- structurally distorted (100)-oriented cubic TaN with a bare surface, surface Ta atom (bonded to 5 N, and to Cl of the adsorbate; 0.7 Å below the adsorbate-free surface's top heavy atom; one of 2 alike) beside intact adsorbed WCl5, coverage 0.65 per nm²: r²SCAN+rVV10 (remark: the thin slab distorts; the surface is metastable, as it has a lower form) shortest bond length Ta-N 2.14 Å, longest bond length Ta-N 2.28 Å, bond length Ta-Cl (to the adsorbate) 2.46 Å